{"compound": "Sc2MnAlC", "space_group": "P4/mmm, No. 123", "method": "r²SCAN", "states at the Fermi level per eV per atom of its element (Sc 3d)": 0.37, "states at the Fermi level per eV per atom of its element (Mn 3d)": 0.22, "states at the Fermi level per eV per atom of its element (Al 3p)": 0.27, "states at the Fermi level per eV per atom of its element (C 2p)": 0.015}
{"compound": "Sc5S2", "space_group": "C2/c, No. 15", "method": "r²SCAN", "states at the Fermi level per eV per atom of its element (Sc 3d)": 1.00, "states at the Fermi level per eV per atom of its element (S 3p)": 0.055}
{"compound": "Sc9Te2", "space_group": "Cmc2_1, No. 36", "method": "r²SCAN", "states at the Fermi level per eV per atom of its element (Sc 3d)": 0.74, "states at the Fermi level per eV per atom of its element (Te 5s)": 0.005, "states at the Fermi level per eV per atom of its element (Te 5p)": 0.048}
{"compound": "Ca3Cu4Al2", "space_group": "C2/m, No. 12", "method": "r²SCAN", "states at the Fermi level per eV per atom of its element (Ca 3d)": 0.41, "states at the Fermi level per eV per atom of its element (Cu 3d)": 0.11, "states at the Fermi level per eV per atom of its element (Al 3p)": 0.85}
{"compound": "Ni2AgZn3", "space_group": "P4/mmm, No. 123", "method": "r²SCAN", "states at the Fermi level per eV per atom of its element (Ni 3d)": 0.46, "states at the Fermi level per eV per atom of its element (Ag 4d)": 0.044, "states at the Fermi level per eV per atom of its element (Zn 3d)": 0.007}
{"compound": "SrCu5Zn7", "space_group": "Imm2", "method": "r²SCAN", "states at the Fermi level per eV per atom of its element (Sr 4d)": 0.92, "states at the Fermi level per eV per atom of its element (Cu 3d)": 0.095, "states at the Fermi level per eV per atom of its element (Zn 3d)": 0.007}
{"compound": "Sc3PtSi3", "space_group": "C2/m, No. 12", "method": "r²SCAN", "states at the Fermi level per eV per atom of its element (Sc 3d)": 0.61, "states at the Fermi level per eV per atom of its element (Pt 5d)": 0.20, "states at the Fermi level per eV per atom of its element (Si 3p)": 0.19}
{"compound": "Zr2TaRh", "space_group": "P4/mmm", "method": "r²SCAN", "states at the Fermi level per eV per atom of its element (Zr 4d)": 0.66, "states at the Fermi level per eV per atom of its element (Ta 5d)": 0.88, "states at the Fermi level per eV per atom of its element (Rh 4d)": 0.40}